Calculated properties

a stack of amorphous HfO2 between TiN(111) electrodes with 5.2 more O per nm², interface 1 by DFT (r2SCAN) (remark: one small model of the interface) → interfacial Ti–O bond density between electrode and oxide 38.7 per nm², mean Ti-O bond length across the electrode/oxide interface 2.18 Å